Calculated properties

Crystal & Space group & System & Functional & Remark & Surface energy [J m-2] \\
\hline
orthorhombic PtRu6Ta5 (001) & Immm & thickness t = 19.0 Å & DFT (PBEsol) & - & 2.94 \\
ZrCo4Ge6 & I-42m & (001) surface, 12.8 Å film & PET-OMat-S (machine-learned potential) & - & 1.16 \\
orthorhombic AuScY2 (010) & Imm2 & thickness t = 5.1 Å & r2SCAN meta-GGA & - & 1.05 \\
hexagonal Sn3Pd2RhY3 (10-10) & P-62m & thickness t = 19.5 Å & HSE06 hybrid DFT & doubtful: it includes the strain energy of another functional's geometry & 1.35 \\
tetragonal Mn2GeSe4 (101) & I-42m & thickness t = 15.2 Å & DFT (PBEsol) & not the ground state & 0.37 \\
MoCo2Pt & I-4m2 & (100) surface, 5.5 Å film & EAM (force field) & - & 2.26 \\
NiV2Se4 & C2/m & (010) surface, 6.7 Å film & DFT-LDA & doubtful: it includes the strain energy of another functional's geometry & 0.83 \\
B19′ PdTi (010) & - & thickness t = 6.8 Å & DFT (PBEsol) & - & 2.06 \\
tetragonal Cu4Ni2Ca (100) & I4/mmm & thickness t = 9.3 Å & vdW-DF-cx & doubtful: it includes the strain energy of another functional's geometry & 1.84 \\
orthorhombic Mn3P (001) & Cmcm & thickness t = 6.9 Å & r2SCAN meta-GGA & not the ground state & 1.22 \\
Ti2Fe3Sb2 & R3m & (11-20) surface, 10.4 Å film & HSE06 hybrid DFT & doubtful: it includes the strain energy of another functional's geometry & 2.11 \\
orthorhombic GaRh6Sc5 (001) & Immm & thickness t = 13.3 Å & DFT (PBEsol) & - & 1.91 \\
monoclinic Ga2Zn3Ag2 (100) & C2/m & thickness t = 17.3 Å & PET-OMat-S (machine-learned potential) & - & 0.72 \\
cubic AgAuCaSr (110) & F-43m & thickness t = 10.5 Å & r2SCAN meta-GGA & - & 0.56 \\
orthorhombic Sn2In3Au3 (110) & Pmm2 & thickness t = 4.8 Å & DFT (PBEsol) & - & 0.55 \\
monoclinic Sn2CaRb2Se4 (010) & C2/m & thickness t = 8.3 Å & r2SCAN meta-GGA & - & 0.31 \\
tetragonal ZnNi2Mo (110) & P4/mmm & thickness t = 11.1 Å & HSE06 hybrid DFT & doubtful: it includes the strain energy of another functional's geometry & 2.25 \\
monoclinic AlGa2P2Sb (010) & Cm & thickness t = 6.0 Å & r2SCAN meta-GGA & - & 0.82 \\
rhombohedral TiCrSiN (11-20) & R3m & thickness t = 8.7 Å & GAM & doubtful: it includes the strain energy of another functional's geometry & 1.70 \\
trigonal In2AgNi2 (11-20) & P3m1 & thickness t = 4.3 Å & PET-OMat-S (machine-learned potential) & - & 0.85 \\
Mo2N3 & Cm & (010) surface, 8.5 Å film & MACE-MPA-0 (machine-learned potential) & - & 1.59 \\
hexagonal HgCaO2 (11-20) & P6_3/mmc & thickness t = 7.1 Å & HSE06 hybrid DFT & - & 0.55 \\
monoclinic Sn4CuAu2 (001) & C2/m & thickness t = 17.6 Å & HSE06 hybrid DFT & doubtful: it includes the strain energy of another functional's geometry & 0.55 \\
hexagonal MoZnN2 (11-20) & P6_3mc & thickness t = 4.3 Å & optB88-vdW & doubtful: it includes the strain energy of another functional's geometry & 2.03 \\